Simulation summary

With GW (G0W0@r²SCAN), we obtain for C22H10Cl4N2 [P-1, no. 2] (at 6 GPa) a theoretical band gap of 2.71 eV. With DFT (r2SCAN), we obtain for ScCuSSe [C2/m] a theoretical band gap of 1.02 eV. With GW (G0W0@HSE06), we obtain for Tl2GeI4 [I4/mmm, no. 139] a theoretical band gap of 1.24 eV. With rev-vdW-DF2, we obtain for C6H8O4 [P1, no. 1] (at 4 GPa) a theoretical band gap of 3.07 eV. Calculations on MnSe2 [R-3m, no. 166] (on the lattice of MnS2) with r²SCAN+rVV10 yield a theoretical band gap of 0.00 eV. Calculations on TaVCTe2 [P3m1, no. 156] (on the lattice of VTaCSe2) with DFT (LDA) yield a theoretical band gap of 0.00 eV. Calculations on MnRh2In [P4/mmm] with PBEsol+DMFT yield a theoretical band gap of 0.00 eV. With HSE06+D3, we obtain for Sb4S3Se2Te [P3m1] a theoretical band gap of 0.68 eV. Calculations on C24H20Si [P-421c] (+1% biaxial strain in the (110) plane, other dimensions held) with DFT (LDA) yield a theoretical band gap of 4.00 eV. Calculations on La3RhSe2 [I4/mmm] with HSEsol+SOC yield a theoretical band gap of 0.00 eV. Calculations on Cs2CdSbH [P21/m] with hybrid DFT (HSE06) yield a theoretical band gap of 2.01 eV. Calculations on Sn4N2TeSe [P-6m2, no. 187] with DFT-PBEsol yield a theoretical band gap of 0.00 eV. Calculations on Al4Pt2NiRh [Imm2, no. 44] with hybrid DFT (HSE06) yield a theoretical band gap of 0.00 eV. With M06-SX, we obtain for C2H6Zn [P21/c, no. 14] (at 2 GPa) a theoretical band gap of 5.58 eV. Calculations on TiRuRhTl [F-43m] (on the lattice of TiRuRhAl) with hybrid DFT (HSE06) yield a theoretical band gap of 0.00 eV. Calculations on HAlS2 [Pmn21, no. 31] with HSE06+D3(BJ) yield a theoretical band gap of 2.71 eV. With hybrid DFT (HSE06), we obtain for Cu4P2O9 [Pnma] (on the lattice of Ni4P2O9) a theoretical band gap of 3.37 eV. With vdW-DF2, we obtain for VWGe [P4/nmm] a theoretical band gap of 0.00 eV. Calculations on Ba3Lu2S6 [I4/mmm] with LAK yield a theoretical band gap of 1.99 eV. Calculations on GaAl5In2Te4S4 [Cm, no. 8] with rVV10 yield a theoretical band gap of 0.00 eV. With TASK, we obtain for Hf2VAl [P4/mmm] (on the lattice of Hf2VIn) a theoretical band gap of 0.00 eV. Calculations on C8H12N4 [P-1] (at 0.5 GPa) with DD-r²SCANH yield a theoretical band gap of 7.23 eV. With hybrid DFT (HSE06), we obtain for Mg2AsN3 [Cmce, no. 64] (on the lattice of Mg2PN3) a theoretical band gap of 4.13 eV. Calculations on CdNb8 [I4/mmm, no. 139] with DFT (r2SCAN) yield a theoretical band gap of 0.00 eV.